When BeCdSe2 (space group Pna21, no. 33) (light: 405, lifetime: 1, gap: HSE06, bands: semilocal) is calculated with a photovoltaic cell's simulation (drift-diffusion, with HSE06's gap and AMSET on r2SCAN's bands), the monochromatic cell efficiency η at 405 nm is 63.7 %, the open-circuit voltage under 405 nm laser illumination is 2.29 V, the short-circuit current per unit incident power under 405 nm laser illumination is 312 mA/W and the FF (laser, λ = 405 nm) is 89 %. We ran a photovoltaic cell's simulation (drift-diffusion, with HSE06's gap and AMSET on r2SCAN's bands) on Cu2BaS2 (space group P21/c, no. 14) and found that its monochromatic cell efficiency η at 405 nm is 49.4 %, its FF (laser, λ = 405 nm) is 88 %, its short-circuit current per unit incident power under 405 nm laser illumination is 325 mA/W and its open-circuit voltage under 405 nm laser illumination is 1.73 V. We ran a photovoltaic cell's simulation (drift-diffusion, with HSE06's gap and AMSET on r2SCAN's bands) on Zn2SeS (space group P-42c, no. 112) and found that its monochromatic cell efficiency η at 405 nm is 65.8 %, its FF (laser, λ = 405 nm) is 87 %, its short-circuit current per unit incident power under 405 nm laser illumination is 324 mA/W and its open-circuit voltage under 405 nm laser illumination is 2.32 V.